DFT results

1. Sc3RhAl2 (space group P4/mmm): r2SCAN atomic volume 18.3 Å3/atom
2. Sc4Co3Ag (space group P4/mmm): r2SCAN atomic volume 16.7 Å3/atom
3. ZrPdP (space group P-62m): r2SCAN atomic volume 16.0 Å3/atom
4. BaSr7Nb8O24 (space group Pm-3m): r2SCAN atomic volume 13.2 Å3/atom
5. Sc2Mn4Al3C3 (space group C2/c): r2SCAN atomic volume 12.5 Å3/atom
6. SrNiF4 (space group Cmcm): r2SCAN+U atomic volume 13.7 Å3/atom
7. Ag2MnBr6 (space group Pnnm): r2SCAN+U+rVV10 atomic volume 26.6 Å3/atom
8. Y6Ge2PSe3 (space group C2/m): r2SCAN atomic volume 24.5 Å3/atom
9. CaCo4As2 (space group P4_2/mnm): r2SCAN atomic volume 14.3 Å3/atom
10. Ca8Al2Bi (space group Immm): r2SCAN atomic volume 32.1 Å3/atom
11. Ba4AuSn (space group C2/c): r2SCAN atomic volume 45.4 Å3/atom
12. LaPdZn (space group Pnma): r2SCAN atomic volume 21.5 Å3/atom
13. KEu2TaO6 (space group C2/m): r2SCAN atomic volume 14.6 Å3/atom
14. La3ZrSb5 (space group P63/mcm): r2SCAN+rVV10 atomic volume 28.5 Å3/atom
15. Ce(SeO3)2 (space group P2_1/c): r2SCAN atomic volume 14.8 Å3/atom
16. K2Ag(CO3)2 (space group C2/m): r2SCAN atomic volume 14.3 Å3/atom
17. Sc4SnC2Sb (space group P-6m2): r2SCAN atomic volume 18.1 Å3/atom
18. La2RhCuZn4 (space group Amm2): r2SCAN atomic volume 19.3 Å3/atom
19. Sc5Rh2PdIn2 (space group P4/mbm): r2SCAN atomic volume 20.2 Å3/atom
20. Rb3PuSb2Te6 (space group C2/m): r2SCAN+rVV10 atomic volume 37.5 Å3/atom
21. Fr2SnP2 (space group Ibam): r2SCAN+rVV10 atomic volume 38.1 Å3/atom
22. RbPbTbBr6 (space group P-31c): r2SCAN+rVV10 atomic volume 38.6 Å3/atom
23. YRh2Al3 (space group P6/mmm): r2SCAN atomic volume 17.0 Å3/atom
24. BaAu2Zn4 (space group Pnma): r2SCAN atomic volume 20.6 Å3/atom
25. Sr6MgTe8O22 (space group P1): r2SCAN atomic volume 17.6 Å3/atom
26. V2MoGe (space group P4_2/mmc): r2SCAN atomic volume 13.9 Å3/atom
27. ScHf3Ir12 (space group P4/mmm): r2SCAN atomic volume 15.2 Å3/atom
28. PdSnAs (space group F-43m): r2SCAN atomic volume 21.0 Å3/atom
29. KAg2GaF6 (space group P2_1/c): r2SCAN atomic volume 14.7 Å3/atom
30. Sr2PdPt3Sb4 (space group P-4m2): r2SCAN atomic volume 23.4 Å3/atom
31. Ta2V3Ni (space group R-3m): r2SCAN atomic volume 14.3 Å3/atom
32. Y2Cu2Bi (space group P4/mbm): r2SCAN atomic volume 22.0 Å3/atom